According to MACE-MPA-0 (machine-learned potential), Sr2PtNi3 (space group R-3m, No. 166) has an incompressibility of 87 GPa.
According to rVV10, Au2N2C2SO (space group Pm, No. 6) ((001)-plane biaxial strain: +1%) has a minimum optical phonon frequency ω_min at the Γ point (imaginary modes negative) of 47.57 1/cm.
At the MS-PBEl level, CaTiCu2 (space group P4/mmm) shows a net magnetic moment μ of 0.14 μ_B/atom.
At the hybrid DFT (HSE06) level, HgZn3SeS3 (space group Pmm2) shows a formation energy per atom of -0.76 eV per atom.